We ran HSE06 hybrid DFT on MgB₂GeN₄ (No. 121) (at p = 8 GPa) and found that its theoretical band gap is 4.51 eV.